With ωB97M-V//r2SCAN+rVV10, we obtain for the reaction Al* + 3 CH3OH(g) → Al vacancy holding 3 H + Al(OCH3)3(g) at a top Al atom (originally bonded to 3 O) on bare a-Al<sub>2</sub>O<sub>3</sub> (surface unit cell of 1.11 nm²) (remark: r2SCAN+rVV10 missed its lab check on which materials etch; one patch of a glass that a learned potential made) an overall ΔE per removed atom of -1.09 eV.
With r2SCAN+rVV10, we obtain for OH-covered am-InGaZnO<sub>4</sub> in a rearranged geometry, with 5.2 × 10¹⁴ OH/cm² replaced by F (surface unit cell of 1.16 nm²) (remark: one patch of a glass that a learned potential made) a highest occupied energy level in the top half of the slab with respect to vacuum of -7.98 eV and an E<sub>CBM</sub> − E<sub>vac</sub> for the slab's top half of -5.62 eV.
With B2GP-PLYP-D3(BJ)//ωB97X-D3(BJ), we obtain for the CO⁺ + RhCl(CO) + 2e⁻ fragmentation channel of gas-phase RhCl(CO)<sub>2</sub> under electron impact (remark: not checked against measurements; a ground state's spin is unsure) a 0 K thermochemical limit for the reaction of 16.13 eV.
Calculations on an unsupported 8-cation-layer (101) slab cleaved from ferroelectric o-HfO<sub>2</sub> (Pca21) (polar axis [001], no adsorbates) with r2SCAN+rVV10 (remark: not checked against measurements; it may have no barrier to the lower form; only metastable) yield an electron potential energy in vacuum outside the positive polar surface minus that outside the negative one of -2.63 eV.